B_Ta substitutional defect in amorphous Ta36Si14N50, averaged over sites; PBEsol on r2SCAN geometries (remark: not checked against measurements; a learned potential made the glass; some hops differ from the host atom's; only 1 site gave a value; sites were chosen for an easy hop of the host's atom); solute–vacancy binding energy for an adjacent Ta vacancy (positive = attraction): -0.02 eV; activation energy offset from tantalum self-diffusion by vacancy hopping (migration energy difference minus vacancy binding energy): -0.29 eV
La_Ta substitutional defect in amorphous Ta50Si20N30, averaged over sites; r2SCAN (remark: not checked against measurements; a learned potential made the glass; only 2 sites gave a value; sites were chosen for an easy hop of the host's atom); solute–vacancy binding energy for an adjacent Ta vacancy (positive = attraction): 1.41 eV